Simulation summary

According to r2SCAN, crystalline HfTi on a-ZrO₂, interfacial oxygen 7 nm⁻² (remark: a learned potential made the glass; this method failed its lab check) has an effective work function of the metal on the dielectric of 3.766 eV.

At the r2SCAN+rVV10 level, HgIn (11-20)/SrCuAs (10-10) (remark: this method failed a lab check: work of separation) shows a work of separation of 1.14 J m⁻².

At the r2SCAN level, Cl as an interstitial at the interface of Si0.75Ge0.25 on Si(001) (0.84×10¹⁴ per cm²) (remark: the alloy is an ordered stand-in) shows an interface segregation energy E_seg with respect to bulk Si of -0.06 eV and an energy to transfer the dopant from the Si₀.₇₅Ge₀.₂₅ interior to the interface of 0.04 eV.

According to r2SCAN+rVV10 with HSE06 band edges, a BaTe (100)/Cs₂S₃ (010) junction has a ΔE_v (BaTe relative to Cs₂S₃) of 0.36 eV and a ΔE_c (BaTe relative to Cs₂S₃) of -0.02 eV.

At the r2SCAN with HSE06 band edges level, crystalline Ni₃Ti on a-HfSiO₄, interfacial oxygen 2 nm⁻² (remark: a learned potential made the glass; doubtful) shows a p-SBH of 3.964 eV.

At the r2SCAN+rVV10 with HSE06 band edges level, Nb (110) on a BaSiN₂ (010) substrate (remark: this method failed a lab check: a barrier's change between two metals on one substrate) shows an n-SBH of 3.70 eV and a p-SBH of 0.44 eV.

When Al on ZrO2 is measured, the Schottky barrier for electrons is 1.6 eV (film, internal photoemission). At the r2SCAN+rVV10 with HSE06 band edges level, Al (111) deposited on polar orthorhombic hafnia-structured ZrO₂ (100) shows an n-SBH of 1.06 eV.

According to r2SCAN, the NbSi₂/CdS (10-10) interface has a specific interface energy γ_i of 1.51 J m⁻².

According to r2SCAN+rVV10 with HSE06 band edges, an AlTaO₄ (010)/SrCaSi (100) junction has a ΔE_v (AlTaO₄ relative to SrCaSi) of -4.23 eV and a ΔE_c (AlTaO₄ relative to SrCaSi) of -0.08 eV.

According to r2SCAN with HSE06 band edges, crystalline Mo₃Cu on a-ZrO₂, interfacial oxygen 4.5 nm⁻² (remark: a learned potential made the glass; doubtful) has a p-SBH of 3.609 eV.

According to r2SCAN+rVV10, P31c Si3N4(10-10) on P4/nmm LaCuOS(102) has a work of separation of 1.63 J m⁻², a minimum interfacial distance of 1.59 angstrom and an interface dipole of 0.53 eV.

At the r2SCAN level, the Zr₅Te₄/diamond (100) interface shows a specific interface energy γ_i of 2.79 J m⁻².